Calculated properties

Crystal & Space group & System & expt. & Theory & Calculated band gap [eV] \\
\hline
(001) CuScBaTe$_{3}$ surface & P2$_{1}$/m & 9.2 Å film & - & HSE06 hybrid DFT & 1.59 \\
lead(II) selenide & P6$_{3}$/mmc & - & PbSe (phase not stated): band gap = 0.27 eV (bulk) & WC & 0.00 \\
Ge$_{9}$C & Imm2 & - & - & r2SCAN meta-GGA & 0.00 \\
(100) CdPb$_{4}$S$_{5}$ surface & Immm & 6.1 Å film & - & HSE06 hybrid DFT & 0.00 \\
PbSr$_{4}$O$_{6}$ & R$\bar{3}$c & - & - & HSE06 hybrid DFT & 3.41 \\
(11$\bar{2}$0) ordered Rb$_{0.8}$K$_{0.2}$H surface & R$\bar{3}$m & 8.3 Å film & - & HISS & 3.50 \\
arsenic monoxide & P$\bar{1}$ & - & - & SCAN+rVV10 & 0.00 \\
W$_{3}$S$_{5}$Te & Cm & - & - & GLLB-SC & 1.51 \\
(11$\bar{2}$0) ordered Mg$_{0.4}$Zn$_{0.6}$Se$_{0.8}$Te$_{0.2}$ surface & R3m & 4.1 Å film & - & HSEsol+SOC & 3.35 \\
Zn$_{2}$Fe & I4/mmm & - & - & DFT (PBEsol) & 0.00 \\
Cu$_{5}$Rh & - & (010) slab, about 7 Å thick, with Ag for the outermost Cu & - & r2SCAN meta-GGA & 0.00 \\
(001) LaBrI$_{2}$ surface & P2$_{1}$/m & 15.0 Å film & - & HSEsol+SOC & 3.39 \\
ordered Au$_{2}$Sn$_{0.5}$Si$_{0.25}$Ge$_{0.25}$Sb & C2/m & - & - & DFT (PBEsol) & 0.00 \\
Zn$_{8}$Ir & - & (100) slab, about 8 Å thick ({110} on the underlying cubic axes) & - & HSE06 hybrid DFT & 0.00 \\
Mo2GeSi3 & P4mm & (110) surface, 9.1 Å film & - & mBEEF & 0.00 \\
ordered HgSe$_{0.2}$Te$_{0.8}$ & I$\bar{4}$ & - & - & HSE06 hybrid DFT & 0.00 \\
ordered MnCo$_{4}$Al$_{0.5}$In$_{2.5}$ & P2/m & - & - & HSE06 hybrid DFT & 0.00 \\
(010) ordered CaS$_{0.8}$Se$_{0.2}$ surface & C2/m & 8.0 Å film & - & DFT (PBEsol) & 2.13 \\
ordered Sn$_{0.5}$Ge$_{0.5}$SSe & P222 & - & - & MN15-L & 1.92 \\
(101) YMg$_{4}$Ca$_{5}$ surface & P4/mmm & 15.2 Å film & - & DFT (PBEsol) & 0.00 \\
Mn5ZnGa2 & I4/mmm & (100) surface, 9.4 Å film & - & HSE06 hybrid DFT & 0.00 \\
PrNaO$_{2}$ & I4$_{1}$/amd & - & - & mBEEF & 0.00 \\
(100) HfSe surface & I4$_{1}$md & 7.0 Å film & - & DFT (PBEsol) & 0.00 \\
(100) Al$_{5}$Cu$_{4}$Co surface & C2/m & 10.0 Å film & - & DFT (PBEsol) & 0.00 \\